At the PBE0-D3(BJ)/SMD//B3LYP-D4 level, OH⁻-mediated Si–N bond breaking in the Si(NH2)3-NH2 cluster model of silicon nitride in water (1 extra explicit H2O, 1 M etchant, associative mechanism) (remark: this method missed its lab check; the change with temperature is unreliable; with so few waters the barrier may be far off; ωB97M-V's Si-N barriers are far below those from measured etch rates) shows a decadic logarithm of the Eyring–Polanyi rate per bond in s⁻¹ at 80 °C with etchant at 1 mol dm⁻³ of 1.6.
At the ωB97M-V/C-PCM//B3LYP-D4 level, the aqueous oxidation of the Si-C bond of Si(OH)2F-CH2SiH3 (a cluster model of SiC or SiCO) by H2O2 (3 further explicit waters, etchant at 1 mol/L, multistep oxidation) (remark: this method missed its lab check; the change with temperature is unreliable; probably too high, as this functional overestimates saddles with a long O-O bond) shows a decadic logarithm of the Eyring–Polanyi rate per bond in s⁻¹ at 80 °C with etchant at 1 mol dm⁻³ of -10.1.
According to ωB97M-V/C-PCM//B3LYP-D4, the aqueous cleavage of the Ge-Si bond of Ge(OH)F2-SiH3 (a cluster model of SiGe) by HF (3 further explicit waters, etchant at 1 mol/L, associative path) (remark: this method missed its lab check; the change with temperature is unreliable; ωB97M-V's barriers for Ge and SiGe are far above those from measured etch rates) has a decadic logarithm of the Eyring–Polanyi rate per bond in s⁻¹ at 80 °C with etchant at 1 mol dm⁻³ of -17.4.
At the PBE0-D3(BJ)/SMD//B3LYP-D4 level, the aqueous oxidation of the Si-H bond of SiH(GeH3)2-H (a SiGe cluster model) by peracetic acid with HF (3 more explicit waters, c(etchant) = 1 mol/L, etchant preassembled, oxidation in one step) (remark: this method missed its lab check; the change with temperature is unreliable) shows a log10 of the Eyring rate constant per bond (s⁻¹) at 80 °C and 1 M preassociated etchant of -6.1.
At the PBE0-D3(BJ)/SMD//B3LYP-D4 level, OH⁻-mediated Si–N bond breaking in the Si(OH)3-NHSiH3 cluster model of silicon nitride in water (4 extra explicit H2O, [etchant] = 1 M, associative pathway) (remark: this method missed its lab check; the change with temperature is unreliable; ωB97M-V's Si-N barriers are far below those from measured etch rates) shows a decadic logarithm of the Eyring–Polanyi rate per bond in s⁻¹ at 80 °C with etchant at 1 mol dm⁻³ of 3.0.
At the ωB97M-V/C-PCM//B3LYP-D4 level, Sn–O bond cleavage in Sn(OH)-OSnOH (a cluster model of SnO) by HCl in aqueous solution (with 3 extra waters treated explicitly, 1 mol L⁻¹ preassembled etchant, metal first coordinates the incoming group) (remark: this method missed its lab check; the change with temperature is unreliable; rough, as its top isn't a saddle; the metal has fewer neighbors than in many solids, so may react far more easily than its film; the metal may hold too few waters; ωB97M-V's barriers on metals are below measured ones; forms with a further bridge, which can be much lower, were left out) shows a log10 of the Eyring rate constant per bond (s⁻¹) at 80 °C and 1 M preassociated etchant of 10.7.
According to r²SCAN-D4/SMD//B3LYP-D4, aqueous acid attack by H3O⁺ on cluster-modeled low-k organosilicate (Si(OH)3-CH3) with hydrolytic Si-C bond rupture (1 further explicit water, etchant at 1 mol/L, dissociative path) (remark: this method missed its lab check; the change with temperature is unreliable; with so few waters the barrier may be far off) has a decadic logarithm of the Eyring–Polanyi rate per bond in s⁻¹ at 80 °C with etchant at 1 mol dm⁻³ of -10.1 and a decadic logarithm of the Eyring–Polanyi rate per bond in s⁻¹ at 160 °C with etchant at 1 mol dm⁻³ of -7.2.
At the ωB97M-V/C-PCM//B3LYP-D4 level, the aqueous oxidation of the Si-H bond of Si-H at a corner of a ten-atom cage cut from silicon and capped with H, as on a (111) face (a cluster model of silicon) by H2SO5 (3 more explicit waters, c(etchant) = 1 mol/L, etchant preassembled, oxidation in one step) (remark: this method missed its lab check; the change with temperature is unreliable; B3LYP-D4 and ωB97M-V disagree, so the saddle may be misplaced; probably too high, as this functional overestimates saddles with a long O-O bond) shows a log10 of the Eyring rate constant per bond (s⁻¹) at 80 °C and 1 M preassociated etchant of -10.0 and a log10 of the Eyring rate constant per bond (s⁻¹) at 130 °C and 1 M preassociated etchant of -8.2.
At the PBE0-D3(BJ)/SMD//B3LYP-D4 level, the aqueous cleavage of the Si-O bond of Si(OH)3-OSO2OH (a cluster model of SiO2 in sulfuric acid) by water (helped by NH3) (3 further explicit waters, etchant at 1 mol/L, associative path) (remark: this method missed its lab check; the change with temperature is unreliable) shows a decadic logarithm of the Eyring–Polanyi rate per bond in s⁻¹ at 80 °C with etchant at 1 mol dm⁻³ of 7.3.